Computed values

Pt2Cu13 (P-1)
functional: SG4
remark: doubtful: it includes the strain energy of another functional's geometry
E_form: -0.06 eV per atom

In4P2AsSb (P-4m2), Bi substituting for Sb, 1 in 4
functional: r2SCAN
cell parameter a: 4.335 Å
c-axis length: 12.25 Å
average bond length at the dopant site (4 nearest neighbors): 2.832 Å
lattice volume change on a per-atom basis: 0.566 %

CuPt-ordered InP0.5As0.5, (11-20) slab, 8.5 Å film
functional: r2SCAN
electron affinity: 3.92 eV

intermetallic MnPt4Ni5 (P4/m), neutral vacancy on the Pt sublattice (V_Pt), 30-atom cell
functional: r2SCAN
density of states N(E) averaged over approximately EF ± 0.4 eV: 0.895 states/eV per atom
DOS spin polarization near EF: -48.06 %
total spin magnetic moment of the cell: 27.01 Bohr magnetons
maximum spin magnetic moment on a single atom: 3.824 Bohr magnetons

intermetallic Co3CuAl4 (P2/m), (110) slab, 11.5 Å film
functional: AM05
remark: doubtful: it includes the strain energy of another functional's geometry
surface energy γ: 2.17 J/m^2

ordered Sn0.4Ge0.6S0.4Se0.6 (Cm), (010) slab, 7.9 Å film
functional: HSEsol
computed minimum vertical band gap: 1.299 eV

ordered CdS0.5Se0.125Te0.375 (P1), neutral vacancy on the S sublattice (V_S) (site 1 of 4), 32-atom cell
functional: r2SCAN
computed maximum gap around the Fermi energy: 0.827 eV
computed E_LUMO − E_HOMO: 0.827 eV

copper aluminum germanide (CuAlGe) (F-43m), (110) slab, 10.1 Å film
functional: r2SCAN
work function φ: 4.68 eV

NiPtCu12 (P-1)
functional: HSE06
E_form: -0.03 eV per atom

gold nickel antimonide (AuNiSb) (F-43m), Ag incorporated on the Au sublattice (Ag_Au), 1 in 8
functional: HSE06
ΔE_sub: 0.12 eV

titanium tantalum nitride (Ti4TaN4) (I4/m), (100) slab, 13.3 Å film
functional: r2SCAN
surface energy γ: 2.45 J/m^2

ordered LaSe0.5S0.5 (P4/mmm)
functional: LDA
density of states N(E) averaged over approximately EF ± 0.4 eV: 0.574 states/eV per atom

chalcopyrite ZnGeP2, Nb incorporated on the Ge sublattice (Nb_Ge), 1 in 8
functional: HSE06
ΔE_sub: 0.59 eV

intermetallic CoPd (P-6m2), (11-20) slab, 6.6 Å film
functional: r²SCAN+rVV10
magnetic moment: 1.17 μB/atom

BiSeBr, neutral Se vacancy in a sheet, 36-atom cell, from the pure elements
functional: HSE06
defect formation enthalpy ΔHf: 2.13 eV

Ba2CrNbO6 (Fm-3m), Co substituting for Cr, 1 in 4
functional: r2SCAN
remark: not the ground state
cell parameter a: 8.059 Å
average bond length at the dopant site (6 nearest neighbors): 2.040 Å
lattice volume change on a per-atom basis: 0.182 %

intermetallic RhPd5 (Cmmm)
functional: rMS-RPBEl
density of states N(E) averaged over approximately EF ± 0.2 eV: 1.941 states/eV per atom

intermetallic W5Ag2 (C2/m), (110) slab, 4.4 Å film
functional: HISS
density of states N(E) averaged over approximately EF ± 0.2 eV: 0.685 states/eV per atom

hafnium tin sulfide (Hf2SnS6) (P-31m), ultrathin sheet, 3 layers
functional: TM
computed minimum vertical band gap: 1.278 eV

Au5Ag4In6 (Cm)
functional: PBEsol
cell parameter a: 7.736 Å
b: 4.455 Å
c-axis length: 19.25 Å

intermetallic Ag2Sn, slab cut parallel to the (100) plane, about 7 Å thick
functional: HISS
density of states N(E) averaged over approximately EF ± 0.2 eV: 0.336 states/eV per atom

ordered LaZn2Sn0.5Ge1.5 (P-4m2)
functional: HSE06
density of states N(E) averaged over approximately EF ± 0.4 eV: 0.314 states/eV per atom

intermetallic Cu3Sn (P6_3/mmc), (0001) slab, 4.2 Å film
functional: PBEsol
surface energy γ: 1.12 J/m^2

titanium niobium germanide (TiNb4Ge3) (I4/mcm), (101) slab, 11.2 Å film
functional: r²SCAN+SOC
work function φ: 4.09 eV